First-principles data

When NaIn (Fd-3m) is calculated with PBEsol (remark: doubtful: it includes the strain energy of another functional's geometry), the energy relative to the C2/m structure is -77.37 meV/atom.
We ran PBE on B3N2P (Imm2) and found that its bulk modulus is 260 GPa.
When Al5BP6 (Cm) is calculated with PBEsol, the mean distance from the Al site to its 4 nearest neighbours is 2.363 Å.
We ran LDA+U on BaPbTi2O6 (I4mm) and found that its calculated band gap is 2.21 eV.